formula	space group	functional	volume [Å³ per atom]
ordered In$_{0.1875}$Ga$_{0.75}$Al$_{0.0625}$	P4/mmm	DFT-r2SCAN	19.7
Zr3TiO	Pm-3m	DFT-r2SCAN	17.9